Simulation summary

| formula | space group | theory | plasma frequency [eV] | √⟨v_F²⟩ [×10⁵ m/s] | ρ0 × λ [×10⁻¹⁶ Ω m²] | minimum plasma energy ħω_p [eV] | highest plasma frequency ωp in any direction [eV] | ρλ along the most favorable axis [×10⁻¹⁶ Ω m²] |
|---|---|---|---|---|---|---|---|---|
| AuIn₂Ga₂ | P4/mbm | r2SCAN | 7.23 | 10.8 | 10.9 | 6.83 | 7.97 | 9.18 |
| La₂PI₂ | P3̄m1 | r2SCAN+rVV10 | 2.68 | 5.31 | 36.7 | 0.47 | 3.27 | 24.7 |